Calculated properties

| Crystal | Space group | Functional | Remark | Enthalpy of formation [eV per atom] |
|---|---|---|---|---|
| HfTiTa₂Si₈ | Cm, #8 | revPBE | doubtful: it includes the strain energy of another functional's geometry | -0.4 |